Tb5SiSe5 (space group C2/m), (101) surface by r²SCAN+rVV10 -> work function Φ 3.46 eV
AgHf2N (space group P63/mmc, No. 194) by r2SCAN -> modulus of elasticity in shear 65 GPa, Young's modulus E 171 GPa